Task: estimate the DFT (r2SCAN) result for a (201) slab of Hf2Si (space group Pnma, No. 62).
Answer: electron work function 4.03 eV

Task: estimate the DFT (r2SCAN) result for a (111) slab of delta-TiH2 (space group Fm-3m, No. 225).
Answer: electron work function 4.04 eV

Q: What does DFT (r2SCAN) give for the (110) surface of Fe2CoNi (space group Fm-3m)?
A: The electron work function is 4.76 eV.

Q: What does r2SCAN+rVV10 give for a (10-11) slab of Cr2Al (space group P-3m1, No. 164)?
A: The electron work function is 3.79 eV.

Task: estimate the DFT (r2SCAN) result for a (221) slab of L12 FeNi3 (space group Pm-3m, No. 221).
Answer: electron work function 4.55 eV

Q: What does DFT (r2SCAN) give for a (001) slab of Y12FeCo4Pb (space group Immm, No. 71)?
A: The electron work function is 3.00 eV.

Q: What does r2SCAN+D4 give for a (01-12) slab of As2PoSe2 (space group R-3m, No. 166)?
A: The electron work function is 4.60 eV.

Q: What does DFT (r2SCAN) give for a (011) slab of CoNiB (space group Fmmm, No. 69)?
A: The electron work function is 4.66 eV.

Task: estimate the DFT (r2SCAN) result for a (110) slab of Mn3NiSi (space group P2_13, No. 198).
Answer: electron work function 4.25 eV

Q: What does DFT (r2SCAN) give for a (230) slab of Ti2P (space group Pnnm, No. 58)?
A: The electron work function is 3.46 eV.

Task: estimate the DFT (r2SCAN) result for a (101) slab of MnFePd2 (space group P4/mmm, No. 123).
Answer: electron work function 4.24 eV

Task: estimate the DFT (PBEsol) result for a (010) slab of V9InSn2 (space group Cmcm, No. 63).
Answer: electron work function 4.78 eV

Task: estimate the DFT (r2SCAN) result for a (111) slab of HgCd2 (space group I4/mmm, No. 139).
Answer: electron work function 3.99 eV

Q: What does DFT (r2SCAN) give for a (210) slab of LiHfNiAl (space group F-43m, No. 216) (no spin)?
A: The electron work function is 3.50 eV.

Task: estimate the DFT (r2SCAN) result for a (013) slab of Mn2Ni (space group Pnma, No. 62).
Answer: electron work function 4.46 eV

Task: estimate the DFT (r2SCAN) result for a (110) slab of Mn2Co3Ga (space group Cmmm, No. 65).
Answer: electron work function 4.10 eV

Q: What does DFT (r2SCAN) give for a (111) slab of TaNiB (space group Cmcm, No. 63) (no spin)?
A: The electron work function is 4.63 eV.

Task: estimate the r2SCAN+rVV10 result for a (100) slab of Sc4C3 (space group I-43d, No. 220).
Answer: electron work function 2.67 eV

Task: estimate the DFT (PBEsol) result for the (101) surface of ScTi4Mn2 (space group I4/mmm).
Answer: electron work function 3.61 eV

Q: What does DFT (r2SCAN) give for the (110) surface of TcO2 (space group P42/mnm)?
A: The electron work function is 5.49 eV.

Task: estimate the DFT (PBEsol) result for the (221) surface of LaCo4Ru (space group Cmmm).
Answer: electron work function 3.82 eV

Q: What does DFT (r2SCAN) give for the (101) surface of LuCr2Zn4 (space group I4/mmm)?
A: The electron work function is 3.73 eV.

Task: estimate the DFT (r2SCAN) result for the (130) surface of YFe4Si2 (space group Pnnm).
Answer: electron work function 4.06 eV

Q: What does DFT (r2SCAN) give for a (021) slab of PtCdIn2 (space group Cmcm, No. 63)?
A: The electron work function is 3.93 eV.

Task: estimate the DFT (r2SCAN) result for a (100) slab of Co4Pt (space group I4/m, No. 87).
Answer: electron work function 4.38 eV

Q: What does DFT (r2SCAN) give for a (112) slab of MgFe2Ir4Al (space group P4/mmm, No. 123)?
A: The electron work function is 4.81 eV.

Q: What does r2SCAN+rVV10 give for a (110) slab of Cr2Mn3 (space group I4/mmm, No. 139)?
A: The electron work function is 4.74 eV.

Q: What does DFT (r2SCAN) give for a (213) slab of NiPd2Zn (space group Fm-3m, No. 225)?
A: The electron work function is 4.52 eV.

Q: What does DFT (r2SCAN) give for the (211) surface of LuCoC (space group P4/mmm)?
A: The electron work function is 3.17 eV.

Q: What does DFT (r2SCAN) give for a (104) slab of Mo3Mn (space group P4/mmm, No. 123)?
A: The electron work function is 4.54 eV.

Q: What does DFT (r2SCAN) give for a (001) slab of Ni3CuAl4 (space group P4/mmm, No. 123) (no spin)?
A: The electron work function is 4.60 eV.

Q: What does DFT (r2SCAN) give for a (010) slab of Sn2Ge (space group C2/m, No. 12)?
A: The electron work function is 4.50 eV.